Calculated properties

crystal & symmetry & case & experimental value & theory & result \\
\hline
As3NaSi2 & No. 137 & - & - & r²SCAN & ρ 3.45 g/cm3; energy above the convex hull of competing phases 36 meV/atom; energy of cohesion 3.42 eV/atom \\
CaO12Sn3Ti4 & No. 11 & - & - & r²SCAN & total magnetic moment per atom 0.0 μB per atom \\
C4ScTaW2 & No. 59 & - & - & r²SCAN & atomic volume 11 Å³ per atom \\
BaGa5La2 & No. 166 & - & - & r2SCAN+rVV10 & ΔH_f -0.7 eV/atom \\
Ni4Be3Si & R-3m & - & - & r²SCAN & ρ 6.46 g/cm3; energy above the convex hull of competing phases 7 meV/atom; Fermi-level density of states 0.52 per eV per atom \\
MgSb6 & No. 162 & - & - & r2SCAN+rVV10 & atomic volume 35 Å³ per atom \\
GeMg2O6Pd & No. 146 & - & - & r2SCAN+rVV10 & ρ 5.35 g/cm3; energy above the convex hull of competing phases 11 meV/atom; energy of cohesion 4.91 eV/atom \\
Li10Mg9Ta4O24 & P1 & - & - & r²SCAN & atomic volume 10 Å³ per atom \\
B3CuNa2O9Y2 & No. 46 & - & - & r²SCAN & atomic volume 11 Å³ per atom \\
Li6Nb2O7 & No. 2 & (104)-oriented surface & - & r²SCAN & γ_surf 0.9 J/m² \\
Pd5TlY & No. 65 & (010)-oriented surface, slab: large & - & RPBE & O adsorption energy (RPBE) 2.36 eV \\
ordered Bi2Se1.5S1.5 & No. 26 & - & - & r2SCAN+rVV10 & ρ 7.30 g/cm3; energy above the convex hull of competing phases 11 meV/atom; energy of cohesion 3.19 eV/atom \\
As2K3PZn3 & No. 63 & (112)-oriented surface & - & r²SCAN & γ_surf 0.5 J/m² \\
Hf2IrRe & No. 225 & (111)-oriented surface & - & r²SCAN & vacuum work function 3.9 eV \\
rock-salt BaO & Fm-3m & - & shear modulus = 36 GPa (cubic, single crystal, 298 K, Hill average from single-crystal moduli) & LDA & shear modulus of elasticity 40 GPa; elastic modulus (E) 103 GPa \\
Li11Ti5O16 & P-1 & - & - & r²SCAN & atomic volume 9 Å³ per atom \\